Calculated properties

CdHgZnTe3 (Pmm2) was studied in PBEsol, where its ΔEf equals -0.30 eV atom⁻¹.
rhombohedral GaAl4P4Sb (R3m, no. 160) was studied in r2SCAN, where its ΔEf equals -0.55 eV atom⁻¹.
Within optPBE-vdW, VTa2NbC4 (Cmmm) (remark: doubtful: it includes the strain energy of another functional's geometry) is found to have a ΔEf of -0.61 eV atom⁻¹.
HfSnS2Te2 (P3m1) was studied in PET-MAD-S 1.6 (machine-learned potential) (remark: doubtful: it includes the strain energy of another functional's geometry), where its ΔEf equals -0.82 eV atom⁻¹.
trigonal AuPbBi (P3m1, no. 156) was studied in HSE06 (remark: doubtful: it relaxed to a cell whose proportions differ from the given one's by over 8%), where its ΔEf equals -0.02 eV atom⁻¹.
Within PET-OMAD-S (machine-learned potential), orthorhombic LaIn2 (Imma, no. 74) is found to have a ΔEf of -0.52 eV atom⁻¹.
ScPtP (P-6m2) was studied in PBEsol, where its ΔEf equals -1.26 eV atom⁻¹.
Within mBEEF, tetragonal PbHg2ZnS4 (I-42m, no. 121) is found to have a ΔEf of -0.38 eV atom⁻¹.
Within MACE-MPA-0 (machine-learned potential), Li3Lu2ScSe6 (P-31m) is found to have a ΔEf of -1.64 eV atom⁻¹.
rhombohedral BaPt3 (R-3m, no. 166) was studied in MACE-MPA-0 (machine-learned potential), where its ΔEf equals -0.62 eV atom⁻¹.
tetragonal BaMgO2 (P4/nmm, no. 129) was studied in r2SCAN, where its ΔEf equals -2.89 eV atom⁻¹.
rhombohedral FeAlH6 (R-3, no. 148) was studied in BEEF-vdW, where its ΔEf equals 0.27 eV atom⁻¹.
Within optB88-vdW, MgIr2Sn2 (P-3m1) (remark: doubtful: it includes the strain energy of another functional's geometry) is found to have a ΔEf of -0.31 eV atom⁻¹.
hexagonal BaPtZn (P-6m2, no. 187) was studied in HSE06 (remark: doubtful: it includes the strain energy of another functional's geometry), where its ΔEf equals -0.71 eV atom⁻¹.
Within HSE06, cubic K2TaBiO6 (Fm-3m, no. 225) is found to have a ΔEf of -1.88 eV atom⁻¹.
monoclinic BiSb3Se6 (Pm, no. 6) was studied in r2SCAN+D3(BJ), where its ΔEf equals -0.31 eV atom⁻¹.
Within PET-OMat-S (machine-learned potential), rhombohedral GaS (R3m, no. 160) (remark: doubtful: it includes the strain energy of another functional's geometry) is found to have a ΔEf of -0.63 eV atom⁻¹. In the lab, GaS (P63/mmc) shows a formation enthalpy of -209.3 kJ/mol (298 K).
Within PBEsol, monoclinic Ba2N2Cl (C2/c, no. 15) is found to have a ΔEf of -1.35 eV atom⁻¹.
Within BLYP, TiNi5 (Cmmm) is found to have a ΔEf of -0.31 eV atom⁻¹.
orthorhombic SrAu2GeSn (Imm2, no. 44) was studied in PBEsol, where its ΔEf equals -0.53 eV atom⁻¹.
Within HSE06, monoclinic Cs2SrSn2SeS3 (Cm, no. 8) is found to have a ΔEf of -1.18 eV atom⁻¹.
Within PET-OMAD-S (machine-learned potential), rhombohedral In2Al3N4As (R3m, no. 160) is found to have a ΔEf of -0.65 eV atom⁻¹.
hexagonal HfScB4 (P6/mmm, no. 191) ((1+1) SL) was studied in PET-OMAD-S (machine-learned potential), where its ΔEf equals -0.99 eV atom⁻¹.
monoclinic MoNbCN (P21/m, no. 11) was studied in optB88-vdW (remark: doubtful: it includes the strain energy of another functional's geometry), where its ΔEf equals -0.67 eV atom⁻¹.
Within PET-OMat-S (machine-learned potential), rhombohedral Pb4CdSe2Te3 (R3m, no. 160) is found to have a ΔEf of -0.44 eV atom⁻¹.
trigonal CaSiSeO6 (P312, no. 149) was studied in SOGGA11 (remark: doubtful: it includes the strain energy of another functional's geometry), where its ΔEf equals -1.65 eV atom⁻¹.
Within PBEsol, InGa2AlAs4 (I-4) is found to have a ΔEf of -0.31 eV atom⁻¹.
cubic HfIrPdIn (F-43m, no. 216) was studied in PBEsol, where its ΔEf equals -0.66 eV atom⁻¹.
cubic Ba2AuAs (Fm-3m, no. 225) was studied in HSE06, where its ΔEf equals -1.05 eV atom⁻¹.
ZrV3C4 (Pm-3m) was studied in WC, where its ΔEf equals -0.44 eV atom⁻¹.
tetragonal W2GaSi3 (P4mm, no. 99) was studied in r2SCAN, where its ΔEf equals -0.19 eV atom⁻¹.
tetragonal W4CuGa (I422, no. 97) was studied in r2SCAN-L, where its ΔEf equals 0.28 eV atom⁻¹.